Simulation summary

When an O atom (bonded to 1 In and 2 Ga; to 1 In and 3 Ga without the defect; 2.89 Å from the defect) at interstitial H (charge +1; as a hydroxyl; nearest metals Zn at 2.5 Å, Ga at 2.7 Å, In at 2.8 Å, Zn at 2.9 Å and Zn at 3.0 Å) in low-density amorphous structure of InGaZnO$_{4}$ at 5.53 grams per cubic centimetre is calculated with r2SCAN meta-GGA (remark: such values missed their lab check; a learned potential made the glass), the ¹⁷O QCC (C_Q) is 4.10 MHz and the EFG asymmetry parameter η is 0.59.